Computed values

Compound, System, Theory, Remark, "Cation interlayer distance d_1,2, counted from the surface and averaged over the two sides of the slab [Å]", "Cation interlayer distance d_2,3, counted from the surface and averaged over the two sides of the slab [Å]", "Cation interlayer distance d_3,4, counted from the surface and averaged over the two sides of the slab [Å]", "Cation interlayer distance d_4,5, counted from the surface and averaged over the two sides of the slab [Å]"
unsupported 8-cation-layer HfO2 (110) slab cleaved from the cubic Fm-3m phase, bare, r2SCAN+rVV10, "not checked against measurements; the film left that phase as it relaxed, and what it became depends on the search", 1.236, 2.377, 1.432, 2.184